Ga2Sc2La (I4/mmm); r2SCAN+rVV10+SOC; density of states within about 0.4 eV of the Fermi energy: 0.876 states/eV per atom
LiScPb2O6 (R3), neutral Li vacancy, 40-atom cell; r2SCAN+rVV10; total magnetization of the cell: 1 μB; maximum local spin moment: 0.195 μB
SnHfMn2O6 (R3); SOGGA; maximum local spin moment: 4.372 μB
ordered Hf0.5Zr0.5Sb0.5As0.5(11-20) slab (P-6m2), 3.9 Å thick; PBEsol; γ_surf: 1.2 J/m^2
Ga3AuBa2Ge4 (P-4m2), neutral Ga vacancy (5-fold site), cell size N_atoms = 30; r²SCAN; mean outward relaxation of the nearest neighbours around the defect: -0.016 Å; largest atomic shift in the host crystal: 0.093 Å
HfSbTe (Immm); SevenNet-0 (machine-learned potential) (remark: doubtful: it relaxed to a cell whose proportions differ from the given one's by over 8%); formation energy per atom: -0.7 eV/atom
MoMnP2(11-20) slab (P63/mmc), 4.8 Å thick; PBEsol; γ_surf: 2.4 J/m^2
RhClI2 (C2/m), sheet, 2 layers; rVV10 (remark: doubtful); hole effective mass (harmonic mean over directions): 4.003 m_0
GaCrF4 (C2/c), substitutional Pb impurity at the Ga site, substitution level 1/6; LDA; total magnetization of the cell: 19 μB; maximum local spin moment: 3.163 μB
K2AcLaS4 (P2/m), neutral Ac vacancy, 32-atom cell; DD-r2SCANH; calculated largest Eg near the Fermi energy: 2.747 eV; calculated E_LUMO − E_HOMO: 0.855 eV; total magnetization of the cell: 3 μB; maximum local spin moment: 0.548 μB
La6CN2O3 (C2/m), neutral interstitial La, pure-element reservoirs, 36-atom supercell; WC (remark: doubtful: it includes the strain energy of another functional's geometry); E_form: 5.3 eV
Ru3Ta2La (P4/mmm), neutral La vacancy, pure-element reservoirs, 24-atom supercell; HSE06 (remark: doubtful: it includes the strain energy of another functional's geometry); E_form: 2.4 eV
ordered Ti3Te0.5Se0.5 (Pm-3); LDA; density of states within about 0.4 eV of the Fermi energy: 1.370 states/eV per atom
TiNbRh6In4 (I4/mmm); r²SCAN; mean atomic volume: 16 Å³ per atom
Sn2VS5Se (Cm), ultrathin sheet, thickness 1 layer; r2SCAN+D3(BJ); maximum local spin moment: 1.215 μB
ZnPbTi4N2 (P-6m2); LDA; density of states within about 0.4 eV of the Fermi energy: 0.587 states/eV per atom
NiAs-type TiSe (P63/mmc), substitutional Re impurity at the Ti site, substitution level 1/18; MS1 (remark: doubtful: it includes the strain energy of another functional's geometry); substitution energy E_sub: 3.9 eV
CdHgS2 (P4/mmm); PBEsol; reflectivity R(λ = 589 nm): 33.13 %; real part of the complex refractive index at 589 nm: 3.660; 589 nm extinction coefficient: 0.422; real part of the complex refractive index at 193 nm: 1.232; 193 nm extinction coefficient: 1.758
ordered Sn0.25Ge0.125Si0.625 (P3m1), neutral antisite Si on the Ge sublattice (site 2 of 2), cell size N_atoms = 64; HISS; calculated largest Eg near the Fermi energy: 0.433 eV; calculated E_LUMO − E_HOMO: 0.433 eV
Al2Ga2BAs5(11-20) slab (R3m), 7.8 Å thick; WC; electron affinity: 4.1 eV
NaHoS2 (R-3m); PBEsol (remark: not the ground state); net magnetization: 1.0 μB per atom
CuNb2Ti(110) slab (P4mm), 9.2 Å thick; r2SCAN+rVV10; calculated electronic band gap: 0.0 eV
IrPTe (Pmn21); SevenNet-l3i5 (machine-learned potential); bulk modulus B0: 128 GPa
alpha-P3N5 (C2/c), substitutional Se impurity at the N site (site 2 of 3), substitution level 1/20; rMS-RPBEl; total magnetization of the cell: 0.999 μB; maximum local spin moment: 0.174 μB